At the ωB97M-V//ωB97X-D3(BJ) level, the gas-phase dissociation GaH2Et⁻ → GaHEt + H⁻ (remark: not checked against measurements) shows a dissociation energy at 0 K of 2.74 eV.
At the rev-vdW-DF2 level, CH3CH(CH3)OH* → CH3CH(CH3)O* + H* on the Al-terminated Al3Ti(110) surface (remark: not checked against measurements) shows a reaction energy (each species adsorbed separately) of -0.88 eV.